Calculations on Mg3Cd4SeTe6 (space group Cm) ((001) plane strained biaxially by +2%) with PBEsol+D3 yield a volume of 32.0 Å3/atom.

Calculations on NbSnS2Se2 (space group P-6m2) (at 6 GPa) with PBE+D3(BJ) yield a density of states at the Fermi level of 0.433 states/eV per atom.